{"formula": "Ti₃MoCo₃Al", "sg": "P6̄m2, no. 187", "xc": "HSE06", "density of states within about 0.2 eV of the Fermi level [states/eV per atom]": 0.413}